| Formula | Symmetry | System | Theory | Calculated electronic band gap [eV] |
|---|---|---|---|---|
| monoclinic Nb1 S24 Ti7 | Cm, No. 8 | - | hybrid DFT (HSE06) | 0.42 |
| monoclinic Ba4 O16 Sn11 Yb1 | Pm, No. 6 | non-spin-polarized | r2SCANh | 0.88 |